DFT results

transition-state theory on rev-vdW-DF2//r2SCAN+rVV10 (no better than guessing on published processes) gives the initial uptake of MoO2Br2 with no inhibitor on bare Mo(110) versus hydroxylated monoclinic ZrO2(-111), with 4.5 bridging OH per nm² (precursor at 10 Pa) (remark: this method missed its lab check on sticking probabilities; first steps on ideal surfaces, not a film's selectivity; this approach missed its lab check on selectivity; uptake on Mo(110) may be too high; uptake on ZrO2 may be too high) a decadic logarithm of the uptake rate ratio r(Mo(110))/r(ZrO<sub>2</sub>) at 250 °C of 0.0, a decadic logarithm of the uptake rate ratio r(Mo(110))/r(ZrO<sub>2</sub>) at 400 °C of 0.0 and a decadic logarithm of the uptake rate ratio r(Mo(110))/r(ZrO<sub>2</sub>) at 550 °C of 0.0.